Simulation summary

We ran GGA-PBEsol on MgCa2BaSi2O8 [P-3m1] and found that its electron band mass is 0.42 m_e. We ran r²SCAN on Ni6CuAgGa4 [I4/mmm] (+1% biaxial strain in the (100) plane) and found that its calculated band gap E_g is 0.00 eV.